{"formula": "molecular O₂ at an interstitial site in a-In-Zn-O (In:Zn atomic ratio 5:1)", "case": "site: beside a void, form at q = 0: triplet O₂, metal bonds: none on either O", "xc": "HISS", "remark": "a learned potential made the glass; not checked against measurements, and a related check on crystals missed; one site in one model", "effective Hubbard correlation energy U of the defect [eV]": 0.22}
{"formula": "interstitial O in amorphous InGaZnO4 (cooled at 3 K/ps)", "case": "at a site where it rests at charge 0 as a peroxide ion, with O bonded to Ga at 1.89 Å, Zn at 2.01 Å, Ga at 2.27 Å, and O bonded to Ga at 1.96 Å, Zn at 2.26 Å", "xc": "r²SCAN", "remark": "a learned potential made the glass; not checked against measurements, and a related check on crystals missed; a single hole may be bound too weakly; one site in one model", "effective Hubbard correlation energy U of the defect [eV]": 0.30}
{"formula": "peroxide-type STH defect (q = +2) in a-InGaZnO (In/Ga/Zn = 1/3/2)", "case": "within a few Å of a VBM O site, initial bond lengths: O–Ga 1.82 Å, O–Zn 1.91 and 2.07 Å", "xc": "r²SCAN", "remark": "a learned potential made the glass; not checked against measurements, and a related check on crystals missed; a single hole may be bound too weakly; one site in one model; the holes would rather be in the valence band", "effective Hubbard correlation energy U of the defect [eV]": 0.08}
{"formula": "a Si vacancy near the interface of SiO2 on Si(110)", "case": "2.9 Å into the Si from interface 1, at a site bonded to 4 Si", "xc": "HSE06", "remark": "one site in one model; a nearby site is lower; a lower state of another sort isn't counted; this method missed its lab check", "U_eff = E(q+1) + E(q−1) − 2E(q) at q = 0 [eV]": 0.72, "U_eff = E(q+1) + E(q−1) − 2E(q) at q = -1 [eV]": 0.36}